Calculated properties

Within r²SCAN, tetragonal RuRh₂Co (P4/mmm, No. 123) (remark: doubtful) is found to have a formation energy of 0.04 eV/atom. Within optB88-vdW, the Teᵢ× defect in tetragonal ScTe (P4/nmm, No. 129) (supercell of 32 atoms) is found to have a density of states within about 0.4 eV of the Fermi level of 0.714 states/eV per atom. Within PBEsol+DMFT, cubic Ba₂TiTaO₆ (Fm3̄m, No. 225) is found to have a largest lasting moment of a d shell in the paramagnet of 0.383 μB and a largest instantaneous moment of a d shell of 1.309 μB. Within GGA-PBEsol, a (110) slab of tetragonal Pt₅Ag (P4/mmm, No. 123) (slab thickness = 7.8 Å) (remark: doubtful) is found to have a density of states within about 0.2 eV of the Fermi level of 1.487 states/eV per atom. Within MS2, MgAlGaSe2Te2 (C2) (remark: doubtful: it includes the strain energy of another functional's geometry) is found to have a formation energy of -0.75 eV/atom. Within r2SCAN+SOC, a (110) slab of tetragonal Mg₃Sc₄Ru (P4/mmm, No. 123) (slab thickness = 11.4 Å) (remark: doubtful: it includes the strain energy of another functional's geometry) is found to have a surface energy of 1.33 J/m2. Within r2SCAN+SOC, a (010) slab of monoclinic ordered Hf₁.₅Zr₀.₅CN (C2/m, No. 12) (slab thickness = 4.9 Å) (remark: doubtful: it includes the strain energy of another functional's geometry) is found to have a surface energy of 3.53 J/m2. Within r²SCAN, Ca4Bi3SbO14 (C2/m) is found to have an electron effective mass of 0.32 m_e. Within GGA-PBEsol, the Ca_La defect in tetragonal BaLa₂ZnS₅ (I4/mcm, No. 140) (site fraction 1/8) is found to have a theoretical widest gap near the Fermi level of 1.450 eV and a theoretical gap between filled and empty levels of 0.000 eV. rhombohedral Sc₃Ti₅N₈ (R3̄m, No. 166) was studied in HISS, where its density of states within about 0.4 eV of the Fermi level equals 0.268 states/eV per atom. A (100) slab of orthorhombic Pt₅Zn₂Al (Pbam, No. 55) (slab thickness = 10.8 Å) was studied in GGA-PBEsol, where its work function equals 4.99 eV. Within GGA-PBEsol, a (101̄1) slab of rhombohedral Mn₃Ge₂ (R3̄m, No. 166) (slab thickness = 8.4 Å) (remark: doubtful) is found to have a surface energy of 1.68 J/m2. Within r2SCAN+D3(BJ), a two-dimensional structure of monoclinic MoReS₃Te (Pm, No. 6) (thickness 1 layer) is found to have a mean distance to the nearest neighbour of 2.448 Å, a height between the outermost atoms of 3.520 Å, a lattice constant a of 3.208 Å and a lattice constant b of 5.597 Å. The Bi_Cu defect in stannite-type Cu₂CdSiTe₄ (site fraction 1/8) was studied in HSE06 (remark: doubtful: it includes the strain energy of another functional's geometry), where its substitution energy equals 3.48 eV. Within GGA-PBEsol, a (112̄0) slab of trigonal Nb₂CuCS₂ (P3m1, No. 156) (slab thickness = 5.0 Å) is found to have a mean distance to the nearest neighbour of 2.173 Å, a distance between the film's outermost nuclei of 3.938 Å and a shortest distance between two atoms of 2.111 Å. Within LDA, orthorhombic LiSnBr₃ (Cmc2₁, No. 36) is found to have a theoretical band gap of 2.61 eV. Within HISS, a (101)-cut slab of Pt₄Ag (thickness ≈ 10 Å, indexed as {531} in the underlying cubic cell, Pd substituted for the outermost Pt) is found to have a density of states within about 0.2 eV of the Fermi level of 0.654 states/eV per atom. Within GGA-PBEsol, a (010) slab of orthorhombic Ga₃NAsSb (Imm2, No. 44) (slab thickness = 7.8 Å) is found to have a surface energy of 0.37 J/m2. Within GGA-PBEsol, a neutral Kr interstitial in Hf4AuC2S (P-6m2) (32-atom cell) is found to have a density of states within about 0.4 eV of the Fermi level of 0.334 states/eV per atom. A neutral H interstitial in NiMoF6 (R-3) (32-atom cell) was studied in r2SCAN+rVV10, where its net spin moment of the cell equals 1 μB. tetragonal Zr₄MnRh₃ (P4/mmm, No. 123) was studied in HSE06, where its density of states within about 0.2 eV of the Fermi level equals 0.455 states/eV per atom. Fe substituting for Si (9-fold site) in Pt2Si (P31m) (1 in 9) was studied in WC, where its density of states within about 0.4 eV of the Fermi level equals 0.310 states/eV per atom, its spin polarisation near the Fermi level equals -1.51 %, its net spin moment of the cell equals 4.367 μB and its largest spin moment on one atom equals 3.252 μB. Within r²SCAN, the V_Zn× defect (site 1 of 3) in orthorhombic MgZn₆O₇ (Imm2, No. 44) (vs. pure elements, 28 atoms/cell) is found to have a formation energy of 6.21 eV. Within PET-OMat-S (machine-learned potential), the V_Ca× defect in tetragonal ordered Cs₀.₅Rb₀.₅CaBi (P4mm, No. 99) (vs. pure elements, 24 atoms/cell) is found to have a formation energy of 3.00 eV. Within r²SCAN, the V_Ru× defect in rhombohedral KRuO₃ (R3̄, No. 148) (vs. pure elements, 70 atoms/cell) (remark: doubtful: the cells may differ in a second way, such as a distortion that only some of them made, so their differences needn't come from the stated change) is found to have a formation energy of 4.28 eV. CsZnInCl6 (P312) was studied in r²SCAN, where its theoretical widest gap near the Fermi level equals 4.402 eV and its theoretical gap between filled and empty levels equals 4.402 eV. Within GGA-PBEsol, SrV2O6 (C2/m) is found to have a mean electronic relative permittivity of 5.180 and a long-wavelength refractive index (mean over directions) of 2.276. The (010) surface of Ba2PdGa2 (C2/m) (8.6 Å film) was studied in GGA-PBEsol, where its work function equals 2.73 eV. Within SCAN+rVV10, a (110) slab of orthorhombic ordered In₀.₅Al₀.₅As₀.₅Sb₀.₅ (Pmn2₁, No. 31) (slab thickness = 7.5 Å) is found to have an ionization potential of 5.17 eV. Within LDA, cubic CaYAuSn (F4̄3m, No. 216) is found to have a density of states within about 0.2 eV of the Fermi level of 0.400 states/eV per atom and a mean Fermi velocity of 4.589 10⁵ m/s. Within HSE06, a (110) slab of monoclinic Ca₂Cr₃O₈ (C2/m, No. 12) (slab thickness = 5.1 Å) (remark: doubtful: the run may have ended in a false, metastable or unconverged electronic or spin state) is found to have a work function of 5.57 eV. Within GGA-PBEsol, the Pt_Pd defect (site 2 of 3) in monoclinic NbPd₅ (C2/m, No. 12) (with 3.33% platinum) is found to have a density of states within about 0.4 eV of the Fermi level of 0.792 states/eV per atom.